- Sc3Zn [I4/mmm]: HSE06 hybrid DFT (remark: doubtful: it relaxed to a cell whose proportions differ from the given one's by over 8%; without LO-TO splitting) top zone-centre optical mode 283 cm-1
- IrPt [P4/nmm]: r2SCAN meta-GGA (remark: without LO-TO splitting) top zone-centre optical mode 205 cm-1
- InBNAs [Amm2]: rev-vdW-DF2 (remark: without LO-TO splitting) top zone-centre optical mode 1373 cm-1
- ScW2B4 [Immm]: DFT (PBEsol) (remark: without LO-TO splitting) top zone-centre optical mode 740 cm-1